hexagonal gallium mononitride, complex formed by the fluorine interstitial and substitutional iron on the gallium site, overall spin moment 4 μB when the defect charge is 0, 5 μB when it is -1
functional: HSE06
remark: the same atoms are lower as another defect; such energies were too low in their lab check
vertical PL energy, conduction band electron captured by the defect at q = 0: 1.59 eV
optical ionization energy (vertical) for electron detrapping from charge -1: 2.87 eV
vertical emission energy for recombination of a valence band hole with the defect in charge state -1: 0.35 eV
vertical photoionisation energy for hole release from charge state 0: 1.62 eV

diamond cubic elemental silicon, complex formed by a selenium substitutional and a gallium substitutional, overall spin moment 0 μB when the defect charge is +1, 1 μB when it is 0
functional: r2SCAN
remark: depends on the cell's size; such energies were too low in their lab check
vertical PL energy, conduction band electron captured by the defect at q = +1: 0.12 eV
optical ionization energy (vertical) for electron detrapping from charge 0: 0.18 eV
vertical emission energy for recombination of a valence band hole with the defect in charge state 0: 0.59 eV
vertical photoionisation energy for hole release from charge state +1: 0.65 eV

α-aluminium oxide (space group R-3c, no. 167), nickel interstitial, overall spin moment 1 μB when the defect charge is +3, 2 μB when it is +2
functional: HISS
remark: such values missed their lab check
vertical PL energy, conduction band electron captured by the defect at q = +3: 6.89 eV
vertical photoionisation energy for hole release from charge state +3: 2.56 eV

hexagonal lanthanum(III) oxide (space group P-3m1, no. 164), substitutional antimony on the lanthanum site, overall spin moment 1 μB when the defect charge is +1, 0 μB when it is 0
functional: HSE06
remark: one charge is never the lowest (negative U); such energies were too low in their lab check
vertical PL energy, conduction band electron captured by the defect at q = +1: 2.18 eV
optical ionization energy (vertical) for electron detrapping from charge 0: 4.55 eV

α-quartz SiO2 (space group P3221), C on Si's site next to interstitial F, net spin 0 μB at charge +1 and 1 μB at charge 0
functional: DD-r2SCAN
remark: the same atoms are lower as another defect; a lower electronic state was found; it has rearranged away from the named sites; such values missed their lab check
vertical PL energy, conduction band electron captured by the defect at q = +1: 1.49 eV
vertical photoionisation energy for hole release from charge state +1: 9.09 eV

m-hafnium dioxide, complex formed by the hydrogen interstitial and substitutional yttrium on the hafnium site, overall spin moment 1 μB when the defect charge is -1, 0 μB when it is -2, metastable arrangement when it is -1
functional: DD-r2SCAN
remark: one charge is never the lowest (negative U); the pair isn't bound at some charges; the host also self-traps holes; such values missed their lab check
vertical emission energy for recombination of a valence band hole with the defect in charge state -2: 1.55 eV
vertical photoionisation energy for hole release from charge state -1: 5.43 eV

cubic yttrium(III) oxide (space group Ia-3, no. 206), substitutional silicon on the yttrium site, at the Y site with 6 O neighbors (average distance 2.28 Å), spin moment 1 μB in the +2 charge state and 0 μB in the +1 charge state
functional: DD-r2SCAN
remark: the host also self-traps holes; such values missed their lab check
vertical emission energy for recombination of a valence band hole with the defect in charge state +1: 0.14 eV
vertical photoionisation energy for hole release from charge state +2: 2.85 eV

monoclinic zirconium oxide, substitutional arsenic on the zirconium site, overall spin moment 1 μB when the defect charge is 0, 0 μB when it is -1
functional: HSE06
remark: one charge is never the lowest (negative U); such energies were too low in their lab check
vertical PL energy, conduction band electron captured by the defect at q = 0: 2.16 eV
optical ionization energy (vertical) for electron detrapping from charge -1: 4.46 eV